## supported W_6 cluster on bare MgO(100), most stable configuration found, no reaction with the surface
r2SCAN+rVV10 results
remark: this method missed its lab check
binding energy per atom against isolated adatoms (positive if bound): 3.54 eV
energy to detach one atom as an isolated adatom: 4.50 eV
energy per atom relative to the bulk metal: 3.44 eV
binding energy per atom against free atoms (positive if bound): 4.91 eV
energy to split into adsorbed clusters of 4 and 2 atoms: 5.68 eV
energy to split into adsorbed clusters of 3 and 3 atoms: 6.56 eV

## the reaction Mo(OH)Cl4* → MoCl4* + OH* on Mo(110)
harmonic transition-state theory on RPBE//rev-vdW-DF2 results
log10 of the forward rate constant in s⁻¹ (200 °C): 10.2
log10 of the forward rate constant in s⁻¹ (300 °C): 10.7
log10 of the forward rate constant in s⁻¹ (400 °C): 11.1
log10 of the backward rate constant in s⁻¹ (300 °C, per site at unit coverages): 2.2

## amorphous Ta₂O₅ surface with an OH density of 4.7 nm⁻², pyridine adsorbed, 1.27 nm² surface unit cell, gas-phase pressure of 10 Pa
transition-state theory on HSE06-D3(BJ)//r2SCAN+rVV10 results
remark: not checked against measurements; one patch of a glass that a learned potential made; the slab has a lower form
log10 of the equilibrium fractional coverage by the intact molecule, ignoring reactions (250 °C): 0.0

## gas-phase reaction Al(acac)I2 → Al(CH3)I2 + CH3C(O)CHCO, acac: acetylacetonate
transition-state theory on r2SCAN-D4//PBE0-D3(BJ) with Lindemann falloff results
remark: the same calculation in ωB97M-V missed its lab check on main-group rates; the saddle lies below the separated products; a bond opens before this saddle, over an unknown barrier
log10 of an upper bound on the rate constant in s⁻¹ (300 °C, in 100 Pa of N2): -10.8

## Al adatom on Al/Cu-terminated D513 Cu2Al3(10-10), lowest-energy termination, no surface reconstruction
r2SCAN + transition-state theory with r2SCAN vibrations results
remark: this method missed its lab check on pure metals' adatoms; this ideal face wouldn't be stable in equilibrium
log10 of the defect's own diffusion coefficient in cm²/s at 300 °C (along [010]): -11.5

## Al on Si's site with added H near the interface of nitrided SiO2 on the polar faces of 4H-SiC, 3.1 Å into the 4H-SiC from interface 1, the Si face, (0001), of 4H-SiC against nitrided SiO2
HSE06 hybrid DFT results
remark: one site in one model; not checked against measurements
passivation reaction energy (negative if exothermic) exchanging atoms with H2 molecules (Fermi level at mid-gap of 4H-SiC): 0.42 eV

## low-density a-InGaZnO₄ (ρ = 5.24 g/cm³), O atom (bonded to 2 In and 2 Zn; 3.20 Å from the defect) at an O vacancy (charge +2; the missing O was bonded to 2 In and 1 Zn; nearest metals In at 2.0 Å, In at 2.1 Å, Zn at 2.3 Å, Ga at 3.1 Å and Zn at 3.2 Å)
LAK on r2SCAN geometries results
remark: such values missed their lab check; a learned potential made the glass; includes a lasting rearrangement of the glass; the sign means little, as η is near 1
quadrupole coupling C_Q of ¹⁷O: -1.60 MHz

## wurtzite-type Al₀.₇₅Sc₀.₂₅N with indium substituted on 2.08% of the cation sites, stress-free, one Al₃₅Sc₁₂InN₄₈ SQS, most favourable unconstrained ferroelectric reversal path identified in a cell of 48 f.u.
r2SCAN+rVV10 results
volume per cation site (at the transition state): 22.89 Å³
c/a ratio (at the transition state): 1.538
calculated band gap (at the transition state): 3.4 eV

## gaseous (hexafluoroacetylacetonato)(vinyltrimethylsilane)copper (Cu(hfac)(vtms)), Cu atom (bonded to 2 O and 2 C), molecule in vacuo
PBEsol ΔSCF on r2SCAN+rVV10 geometries results
remark: its lab check passed, but lacked some of these elements; its calibration, in a metal, may not carry over; less sure for a transition metal in a compound
core-level Cu 2p3/2 binding energy (from the vacuum level, calibrated to one measured line): 939.71 eV

## Cu₂O(100) slab with 5.6 bridge-bonded OH per nm² (native Cu oxide model), reaction O-H* + MoCl5 → O-MoCl4* + HCl at a full inhibitor layer of aniline (bound by aniline + OH* → C6H6N* + H2O; 4.2 per nm²), 1.43 nm² surface unit cell, gas-phase pressure of 10 Pa
transition-state theory on r2SCAN+rVV10 results
remark: not checked against measurements; the adsorbed precursor is ionized, so this holds only at about one per cell; with estimated vibrations
log10 of the net rate per site in s⁻¹, ignoring competing reactions (250 °C): -11.9
log10 of the net rate per site in s⁻¹, ignoring competing reactions (400 °C): -9.3
log10 of the net rate per site in s⁻¹, ignoring competing reactions (550 °C): -7.5

## amorphous In2O3, In atom (bonded to 5 O; 2.95 Å from the defect) at an O vacancy holding two H (charge +2; as one H on metal and a hydroxyl; the missing O was bonded to 4 In; nearest metals In at 2.1 Å, In at 2.5 Å, In at 2.8 Å, In at 2.9 Å and In at 3.5 Å)
HSE06 on r2SCAN geometries results
remark: such values missed their lab check, which had only other elements; a learned potential made the glass
quadrupole coupling C_Q of ¹¹⁵In: 294 MHz

## α-cristobalite SiO2(101) with 4.9 single silanols per nm², loss peak (mostly the O-H stretch of weakly hydrogen-bonded OH bonded to Si) in the infrared difference spectrum (after less before, reacting groups only, field normal to the surface, 20 cm-1 line width) of the step O-H* + SiPh(OMe)3 → O-SiPh(OMe)2* + MeOH, 1.6 nm² cell
r2SCAN+rVV10 results
remark: not checked against measurements; the product may have lower forms
infrared intensity lost (per cell, as that of one line of the same height): 36 km/mol